Simulation summary

Q: What does rev-vdW-DF2 give for adsorbed CH3CH(CH2)NCH on Al/Co-terminated CoAl(110) (remark: this method missed its lab check)?
A: The formation energy E_f with respect to gaseous CH4, NH3 and H2 is 2.86 eV.

Task: estimate the rev-vdW-DF2 result for Hf(OEt)4 adsorbed on W(110), with half a layer of O in threefold hollows (2×1) (adsorbed as the whole molecule, 0.59 per square nanometre).
Answer: shortest interfacial Hf-O bond, adsorbate Hf to substrate O 2.17 angstrom

Task: estimate the DLPNO-CCSD(T)/CBS//B3LYP-D4 plus ωB97M-V/SMD solvation result for Si-O bond breaking by OH⁻(aq) in SiO2 modeled as a Si(OH)3-OSi(OH)3 cluster (no further explicit waters, etchant at 1 mol/L, associative path) (remark: this method missed its lab check; the change with temperature is unreliable; with so few waters the separated reactants lie too high, so the etchant seems too reactive).
Answer: base-10 logarithm of the per-bond Eyring rate in s⁻¹ at 80 °C and an etchant concentration of 1 mol L⁻¹ 6.7

Q: What does r2SCAN meta-GGA give for polar orthorhombic HfO2 (space group 29) with cation-site Ca at 6.25% and compensating O vacancies on 3.12% of the O sublattice ((001)-oriented film at -2% biaxial strain, single Hf30Ca2O62 special quasirandom structure) (remark: not checked against measurements)?
A: The εr^S (static, mean) is 19.9, the static dielectric constant normal to the film at fixed strain is 21.8, the mean optical dielectric constant is 4.60, the ε11^S (static, a = long axis) is 17.9, the static dielectric constant along b at fixed strain is 20.1 and the low-frequency dielectric constant along [001], the polar axis, at constant strain is 21.8.

Q: What does HSE06 hybrid DFT give for interstitial Rh in 4H-SiC (space group P63mc) (net spin 2 μB at charge +1 and 1 μB at charge 0, in a metastable form at charge +1) (remark: other motions may carry the capture; the carrier changes its orbital on the way; such barriers missed their lab check, and real ones can be far lower)?
A: The Marcus barrier height for electron trapping at the defect with charge +1 is 1.31 eV.

Q: What does r2SCAN + Landauer transport give for an interlayer of nitrogen (7.8 atoms/nm²) sandwiched between two (001) surfaces of B20-type CoSi (sequence from the lowest layer up, close-packed atomic rows parallel to each other) (remark: this method missed its lab check on sharp joins of pure metals; an idealized interface; sensitive to the cell, as the crystal has few channels; a lower structure may exist)?
A: The spin-up RA product is 557 fΩ m² and the RA_↓ is 119 fΩ m².

Q: What does HSE06 ΔSCF on r2SCAN+rVV10 geometries give for an O atom (in C9H21O3Ti; bonded to C and Ti, and to Hf of the surface; one of 2 alike) of the adsorbed product of the step O-H* + Ti(OiPr)4 → O-Ti(OiPr)3* + iPrOH on hydroxylated m-HfO2(-111) with terminal and bridging OH coverages of 2.3 and 2.3 nm⁻² (coverage 0.76 × 10¹⁴ cm⁻²) (remark: its lab check passed, but had no case like this; the product may have lower forms)?
A: The BE(O 1s) relative to E_vac of the surface prior to adsorption (single-line experimental calibration) is 536.48 eV and the O 1s chemical shift referenced to the substrate's own O 1s line is 1.29 eV.

Q: What does r2SCAN-D4//ωB97X-D3(BJ) give for the gas-phase dissociation CF3CF=CH2 → CF3 + CH2=CF (parent molecule: 2,3,3,3-tetrafluoropropene) (remark: not checked against measurements)?
A: The D_0 is 4.22 eV.

Q: What does r2SCAN ΔSCF on r2SCAN+rVV10 geometries give for a surface Mo atom (bonded to O and 10 Mo, and to S of the adsorbate; 1.1 Å below the adsorbate-free surface's top heavy atom) beside intact adsorbed H2S on Mo(110) slab with a p(2×1) array of O adatoms in threefold-coordinated hollows (½ monolayer) (coverage 0.89 × 10¹⁴ cm⁻²) (remark: at best metastable, as a reacted form is lower)?
A: The Mo 3d5/2 core-level binding energy (CLBE, Fermi-level reference, aligned to one measured peak) is 228.07 eV, the Mo 3d5/2 chemical shift referenced to the substrate's own Mo 3d5/2 line is 0.17 eV, the ΔBE_initial(Mo 3d5/2) vs. substrate peak is 0.32 eV and the core-hole screening contribution to the Mo 3d5/2 BE shift relative to the substrate signal is -0.15 eV.

Task: estimate the LAK + Boltzmann transport with a constant mean free path result for cubic HfRh intermetallic (space group Pm-3m, cubic) (at the r2SCAN equilibrium geometry) (remark: not checked against measurements; the lattice has imaginary phonons at 295 K in one or more functionals).
Answer: transverse orbital magnetoresistance Δρ/ρ at Bλ = 100 T nm (averaged over three axes) 0.73 %, transverse orbital magnetoresistance Δρ/ρ at Bλ = 1000 T nm (averaged over three axes) 21 %, longitudinal orbital magnetoresistance Δρ/ρ at Bℓ = 100 T nm, averaged over three axes 0.37 % and longitudinal orbital magnetoresistance Δρ/ρ at Bℓ = 1000 T nm, averaged over three axes 9.7 %

Q: What does rev-vdW-DF2 give for an antiparallel bilayer of boron phosphide on WS2 in AbA Cb stacking (stacking listed bottom to top, anions in uppercase, layers strained to a common in-plane lattice constant) (remark: not checked against measurements)?
A: The valence band maximum with respect to the top-surface vacuum level is -5.295 eV and the CB edge position vs. top vacuum level is -4.412 eV.

Task: estimate the r2SCAN meta-GGA result for a Zn atom (bonded to 4 O; 3.50 Å from the defect) at an O vacancy (charge 0; the missing O was bonded to 1 In, 1 Ga and 2 Zn; nearest metals Ga at 1.7 Å, In at 1.8 Å, Zn at 1.9 Å, Zn at 2.8 Å and Zn at 2.9 Å) in amorphous In-Ga-Zn oxide (In:Ga:Zn = 5:1:6) (remark: such values missed their lab check; a learned potential made the glass).
Answer: ⁶⁷Zn quadrupole coupling constant (C_Q) 9.4 MHz and EFG asymmetry parameter η 0.21

Q: What does r2SCAN+rVV10 give for an N atom (bonded to 2 C and Al) of intact adsorbed Al(NMe2)3 on bare RuAl (110) substrate (coverage 1.00 × 10¹⁴ cm⁻²)?
A: The r(N-C) is 1.43 angstrom, the r(N-Al) is 1.90 angstrom and the vertical distance above the highest heavy atom of the adsorbate-free surface is 3.1 angstrom.

Task: estimate the HSE06 ΔSCF on r2SCAN geometries result for an O atom (neighbours Ga at 1.82 Å (which has 4 O), In at 2.08 Å (5 O), In at 2.18 Å (5 O)) in a-InGaZnO4 (low density, 4.75 g/cc) (defect-free, melt-quenched sample 1) (remark: not checked against measurements; a learned potential made the glass).
Answer: O 1s XPS binding energy shift vs. the mean over O atoms in the defect-free film 0.20 eV

Q: What does DD-RSH-CAM give for a silicon-on-niobium substitution (SiNb) in B-Nb2O5 (space group C2/c, monoclinic) (remark: this method missed its lab check)?
A: The highest stable charge state is 3 e and the lowest thermodynamically stable charge state is -1 e.

Task: estimate the transition-state theory with Eckart tunneling on ωB97M-V//ωB97X-D3(BJ) result for the gas-phase abstraction Ni(tmeda)Cl2 + H → Ni(CH3N(CH2)CH2CH2N(CH3)CH3)Cl2 + H2 (tmeda: tetramethylethylenediamine) (remark: not checked against measurements; spin-contaminated).
Answer: log10 of the reaction efficiency k/k_coll at 100 °C in the high-pressure limit -11.2, log10 of the reaction efficiency k/k_coll at 200 °C in the high-pressure limit -9.6, log10 of the reaction efficiency k/k_coll at 300 °C in the high-pressure limit -8.6 and log10 of the reaction efficiency k/k_coll at 400 °C in the high-pressure limit -7.8

Q: What does r2SCAN + Boltzmann transport with a constant relaxation time give for C15 Mo2Zr (at the r2SCAN equilibrium geometry) (remark: this method missed its lab check on Hall coefficients for a constant mean free path)?
A: The ordinary Hall effect (OHE) coefficient at 295 K (weak field, negative for electrons) is 1.15 ×10⁻¹⁰ m³/C.

Task: estimate the HSE06 (partly with r2SCAN force constants) + T-matrix and Boltzmann transport result for a silicon-on-phosphorus substitution (SiP) in zinc-blende BP (space group F-43m, cubic) (net charge -1 per defect, number density 1 x 10^20/cm^3, scattering by free charge carriers excluded) (remark: the same calculation in r2SCAN missed its lab check on dopants that give free carriers; the change in the bonds probably reaches beyond the atoms calculated).
Answer: lattice thermal conductivity κL at 200 K 930 W/(m K), lattice thermal conductivity κL at 400 K 335 W/(m K) and lattice thermal conductivity κL at 600 K 204 W/(m K)

Q: What does ωB97M-V//ωB97X-D3(BJ) give for the gas-phase electron-impact dissociative ionization ScI2 + e⁻ → I⁺ + ScI + 2e⁻ (remark: not checked against measurements; includes a large, rough spin-orbit shift; a ground state's spin is unsure)?
A: The thermochemical onset at 0 K is 13.98 eV.

Task: estimate the DFT-LDA result for wurtzite GaN:Ti with 12.5% cation-site substitution and 4.17% of cation sites vacant for charge compensation (stress-free, one Ga40Ti6N48 SQS, most favourable unconstrained ferroelectric reversal path identified in a cell of 48 f.u.) (remark: not checked against measurements).
Answer: polarization switching barrier 106.6 meV per formula unit

Q: What does r2SCAN meta-GGA give for Ti_i in amorphous Ta4N (atom relaxed after insertion at the largest voids, unweighted mean over sites) (remark: a learned potential made the glass)?
A: The Bader charge of Ti at its equilibrium site is 1.06 e, the Bader volume of Ti at its equilibrium site is 10.4 Å³, the magnetic moment of Ti at rest is 0.0 Bohr magnetons and the separation of the titanium atom from its closest neighbor in the relaxed state is 2.20 angstrom.

Task: estimate the rev-vdW-DF2 result for adsorbed N2 on the Ru/Si-terminated (110) surface of CsCl-type RuSi.
Answer: nearest-neighbour N_ads–Ru_surf distance 1.99 angstrom and d_N–N of the adsorbed species 1.12 angstrom

Task: estimate the r2SCAN meta-GGA result for an O atom (bonded to 3 Ga; 2.86 Å from the defect) at an O vacancy holding one H (charge +1; as H on metal; the missing O was bonded to 1 In and 3 Ga; nearest metals Ga at 2.0 Å, In at 2.3 Å, Ga at 2.4 Å, Ga at 2.9 Å and In at 3.6 Å) in amorphous indium-gallium oxide (1:5 In:Ga) (remark: such values missed their lab check; a learned potential made the glass).
Answer: NQCC C_Q for ¹⁷O 5.80 MHz and EFG asymmetry parameter η 0.56

Q: What does transition-state theory on ωB97M(2)//PBE0-D3(BJ) give for the gas-phase reaction SiF3(OiPr) → SiF3(OH) + propene (remark: not checked against measurements)?
A: The decadic logarithm of k∞ in s⁻¹ at a temperature of 200 °C is -11.7, the decadic logarithm of k∞ in s⁻¹ at a temperature of 300 °C is -7.2 and the decadic logarithm of k∞ in s⁻¹ at a temperature of 400 °C is -4.1.

Q: What does rev-vdW-DF2 on r2SCAN+rVV10 geometries give for the reaction Si-O + HF → Si-F + H-O of one molecule with one Si-O bond in FSG dielectric (SiOF) with [F] = 7 at.% (Si36F8O68) (scission of a representative 1.62 Å bond, with 4 O around the attacked silicon and 2 Si subtending 142° at the leaving oxygen) (remark: the same calculation in r2SCAN+rVV10 missed its lab check on reaction energies; the glass is a bond-switching model)?
A: The ΔEr with respect to the isolated gas molecule and the empty glass host (exothermic if < 0) is 0.13 eV.

Task: estimate the transition-state theory on r2SCAN+rVV10 (no better than guessing on published processes) result for the initial uptake of MoO2Br2 after the inhibitor (dimethylamino)trimethylsilane (100 Pa; a layer with a one-molecule gap in each cell wherever it stays) on adsorbate-free Mo(110) against non-crystalline Si3N4 with 4.3 NH2 and 4.3 NH per square nanometre (p_precursor = 10 Pa) (remark: this method missed its lab check on sticking probabilities; first steps on ideal surfaces, not a film's selectivity; one patch of a glass that a learned potential made; the slab has a lower form; this approach missed its lab check on selectivity; uptake on Mo(110) may be too high).
Answer: log10 of the relative uptake rate on Mo(110) versus Si3N4 at 250 °C 0.0, log10 of the relative uptake rate on Mo(110) versus Si3N4 at 400 °C 0.0 and log10 of the relative uptake rate on Mo(110) versus Si3N4 at 550 °C 0.2

Q: What does r2SCAN+rVV10 give for the reaction Si-O + NH3 → Si-NH2 + H-O of one molecule with one Si-O bond in amorphous SiO2 structure of typical density obtained via bond-switching moves (final state, one representative site with initial d(Si–O) = 1.62 Å and ∠Si–O–Si = 157°, attacked Si neighbors 4 O, leaving O neighbors 2 Si) (remark: the glass is a bond-switching model)?
A: The Si(attacked)–O(leaving) distance is 2.91 angstrom, the Si···N separation of the attacked centre and the guest molecule's N is 1.69 angstrom, the distance between the N of the molecule and the transferred H is 3.51 angstrom and the distance d(O–H) between the leaving and transferred atoms is 0.97 angstrom.

Task: estimate the PBEsol + Kubo-Greenwood result for vacancies created by randomly removing Al atoms in cubic PtAl intermetallic (space group P213, cubic) (mean over directions with stationary atoms, defect-to-lattice-site ratio 6.2:100, or 12% of the aluminum positions) (remark: not checked against measurements; may be somewhat high, as the method gives the perfect crystal a resistivity too; the host has few or slow carriers, so it may be off severalfold; spin-orbit coupling, which is left out, would probably lower it).
Answer: residual (zero-temperature) resistivity 76.8 μΩ·cm and ratio of residual resistivity ρ0 to defect content 12 μΩ cm per % of sites

Task: estimate the r2SCAN+rVV10 result for the (100) 180° domain wall in orthorhombic Pca21 Hf0.5Zr0.5O2 (with the tetragonal pattern kept and the polar layers in register, cations ordered in planes that alternate along c, at -1% biaxial strain across the polar axis) (remark: not checked against measurements).
Answer: polarization change across the domain wall, O staying in its cation tetrahedron 114.2 μC/cm2 and expansion perpendicular to the domain wall 1 pm

Task: estimate the r2SCAN meta-GGA result for an O atom (bonded to 1 In and 2 Ga at 1.85 to 2.08 Å) in amorphous indium gallium zinc oxide with an atomic ratio of In:Ga:Zn = 2:2:1 (defect-free, melt-quenched sample 4) (remark: such values missed their lab check; a learned potential made the glass).
Answer: NQCC C_Q for ¹⁷O 2.73 MHz and EFG asymmetry parameter η 0.63

Q: What does rev-vdW-DF2 give for a stack of α-In2Se3 (fourfold side up), α-In2Se3 (fourfold side down) and α-In2Se3 (fourfold side down) (bottom to top) in AcBbA BaAcB AbBcA stacking (stacking notation starts at the bottom, capitals mark anions) (remark: not checked against measurements; rough, as the gap is nearly or fully closed)?
A: The Eb per interface is 16.28 meV/Å², the Δφ (electrostatic potential in vacuum, above minus below) is -578.0 mV and the out-of-plane 2D polarisation (positive upwards) is -5.118 pC/m.

Q: What does r2SCAN meta-GGA give for an In atom (bonded to 6 O; 3.34 Å from the defect) at interstitial H (charge +1; as a hydroxyl; nearest metals In at 2.5 Å, In at 2.7 Å, Ga at 3.0 Å, In at 3.2 Å and In at 3.3 Å) in amorphous indium gallium zinc oxide with an atomic ratio of In:Ga:Zn = 1:4:1 (remark: not checked against measurements; a learned potential made the glass; without the cell's charged background, about 0.2 eV higher per unit of positive charge; with the core hole its sign may differ)?
A: The initial-state contribution to the In 1s binding energy shift from the average over In atoms in the defect-free film is -0.27 eV and the initial-state contribution to the In 1s binding energy shift, referenced to the same atom with no defect present is 0.05 eV.